Simulation summary

| Compound | System | Functional | Remark | Activation energy from the local Arrhenius slope for gaseous product desorption at 250 °C [eV] | log10 of the desorption rate constant of the gaseous product in s⁻¹ at 250 °C |
|---|---|---|---|---|---|
| a-SiO₂ with an OH site density of 4.1 sites/nm² | reaction O-H* + Ru(EtCp)2 → O-Ru(EtCp)* + EtCpH (Ru(EtCp)2 = bis(ethylcyclopentadienyl)ruthenium) at a full inhibitor layer of pivalic acid (bound by tBuCOOH + OH* → C5H9O2* + H2O; 2.8 per nm²), less one molecule per cell,, 1.45 nm² cell, gas at 10 Pa | transition-state theory on optB88-vdW//r2SCAN+rVV10 | not checked against measurements; one patch of a glass that a learned potential made; the separated products may be too high; the slab has a lower form; with estimated vibrations | 1.47 | 3.6 |